DFT results

PBEsol gives Cd4MgS5 (space group I-4m2) a Debye temperature from elastic constants of 233.2 K.

HISS+SOC predicts that In₂AsB₂P₅ (space group I4̄m2) has a calculated E_gap of 0.00 eV.

As measured, unstrained CoPd (phase not stated) has an ordered moment of 2 μB (for Co, neutron diffraction). MS2 gives CoPd (space group Pmma) (+3% (001) biaxial strain, out-of-plane dimension fixed) a mean density of states in a window of roughly ±0.2 eV centred on EF of 0.648 states/eV per atom, an average Fermi velocity of 4.135 10⁵ m/s, a spin polarisation of the electronic states near the Fermi level of -55.65 % and a maximum spin magnetic moment on a single atom of 2.054 μB.

HSE06 predicts that HfTa₂Co₃Zn₆ (space group Cmm2) (using the HfTa₂Rh₃Zn₆ cell parameters) has a mean density of states in a window of roughly ±0.4 eV centred on EF of 0.434 states/eV per atom.

PBEsol predicts that RuIr₃ (space group Pm3̄m) (using the FeIr₃ cell parameters) has a mean density of states in a window of roughly ±0.2 eV centred on EF of 0.863 states/eV per atom, a polycrystalline shear modulus in the Voigt-Reuss-Hill approximation of 300.0 GPa, a VRH Young's modulus of 748.1 GPa, a second-order elastic constant C11 of 796.8 GPa, a second-order elastic constant C12 of 339.9 GPa and a second-order elastic constant C44 of 360.1 GPa.

r2SCAN gives LaFeSnN (space group P4/nmm) ((110)-layered antiferromagnetic order) a net spin moment of 0.00 μB per atom.

PBEsol predicts that AgIn₂BiSe₂ (space group I4̄m2) has a formation energy per atom of -0.17 eV atom⁻¹.

PBEsol predicts that MgSn₂Se₃ (space group Immm) has a formation energy per atom of -0.68 eV atom⁻¹.